formula  symmetry  theory  hole effective mass (harmonic mean over directions) [m0]  enthalpy of mixing ΔH<sub>mix</sub> from the I4122 end members CdP<sub>2</sub> and ZnP<sub>2</sub> [meV/atom]
Zn<sub>3</sub>CdP<sub>8</sub>  No. 21  PBE+D3  0.254  5.222